r²SCAN+rVV10 with HSE06 band edges run on In₃AlAs₄ [P4̄3m, No. 215], V_As (remark: further charges may be stable) finished: emission width at 300 K (hole capture at charge -1) = 0.33 eV